Simulation summary

## chalcopyrite CdGeAs₂
DFT (r2SCAN) results
lowest q = 0 optical phonon frequency ν_opt (minus sign if imaginary): 46.72 cm-1